Q: What does GGA-PBE give for a neutral Au-on-Pt antisite (11-fold site) in AlAuPt10P2 [Pmmm] (28-atom cell, from the pure elements)?
A: The defect formation energy is 0.65 eV.

Q: What does r²SCAN give for a neutral As vacancy in Mg3PAs [Pmm2] (30-atom cell) (remark: doubtful: the moment doesn't fit the electron count, so bands are partly filled on this k-mesh)?
A: The calculated widest gap near the Fermi level is 0.382 eV and the calculated gap between filled and empty levels is 0.000 eV.

Q: What does GGA-PBEsol give for the (110) surface of Fe2CoNi [Pmmm] (8.1 Å film)?
A: The work function is 5.04 eV.

Q: What does PBE+D3(BJ) give for TiHf4Se10 [C2/m]?
A: The energy of formation is -1.28 eV per atom.

Q: What does GGA-PBEsol give for a neutral Ga vacancy in GaBNSb [P3m1] (36-atom cell)?
A: The mean outward shift of the defect site's first shell of neighbours is 0.412 Å and the largest shift of a host atom is 0.415 Å.

Task: estimate the r²SCAN result for W2Ta2CN3(100) surface [Imm2] (5.8 Å film).
Answer: mean distance to the nearest neighbour 2.096 Å, distance between the film's outermost nuclei 4.221 Å and shortest distance between two atoms 2.013 Å

Task: estimate the PET-MAD-S 1.6 (machine-learned potential) result for Zr4GeC3 [P-43m].
Answer: energy of formation -0.24 eV per atom

Task: estimate the EAM (force field) result for Al2AgNi [R-3m] (remark: doubtful: it relaxed to a cell whose proportions differ from the given one's by over 8%).
Answer: volume 15.5 Å³ per atom

Task: estimate the TPSS result for a S atom occupying a N lattice site in MoTi2CN2 [P-6m2] (1 in 8).
Answer: density of states within about 0.4 eV of the Fermi level 0.550 states/eV per atom

Task: estimate the GGA-PBEsol result for hexagonal close-packed metallic lead(0001) surface (14.6 Å film).
Answer: surface energy 0.41 J/m²
In experiments on Pb (fcc, Fm-3m), the mean surface energy is 0.61 J/m² (best value, extrapolated to 0 K).

Q: What does GGA-PBE give for Cu6Ni(100) surface [C2/m] (4.2 Å film)?
A: The surface energy is 1.51 J/m².

Q: What does LDA give for the (110) surface of HfZrO4 [I41/a] (3.6 Å film) (remark: doubtful: it includes the strain energy of another functional's geometry)?
A: The surface energy is 1.24 J/m².

Q: What does r²SCAN give for a neutral H interstitial in ditungsten boride [I4/mcm] (under -2% of biaxial strain in the (001) plane, 24-atom cell, B-rich)?
A: The defect formation energy is 0.91 eV.

Task: estimate the GGA-PBEsol result for AlAg12SiSb2 [Fmm2].
Answer: volume 17.4 Å³ per atom

Task: estimate the GGA-PBEsol result for a neutral Ge vacancy in GeSi2N4 [Cc] (28-atom cell, from the pure elements).
Answer: defect formation energy 8.61 eV

Task: estimate the r²SCAN result for a Ga atom occupying an Al lattice site in AlTi4C2As [P-6m2] (1 in 4).
Answer: substitution energy -0.20 eV